Simulation summary

crystal	system	method	remark	initial-state chemical shift of the Zn 1s binding energy from its mean in the defect-free film [eV]	defect-induced initial-state shift in the Zn 1s binding energy of the same atom [eV]
underdense amorphous InGaZnO₄ of density 5.53 g/cm³	Zn atom (bonded to 4 O; 3.55 Å from the defect) at an O vacancy (charge +2; the missing O was bonded to 1 In and 2 Ga; nearest metals In at 2.3 Å, Ga at 2.5 Å, Zn at 2.9 Å, Ga at 3.1 Å and Ga at 3.5 Å)	r²SCAN	not checked against measurements; a learned potential made the glass; without the cell's charged background, about 0.2 eV higher per unit of positive charge; with the core hole its sign may differ	-0.38	-0.10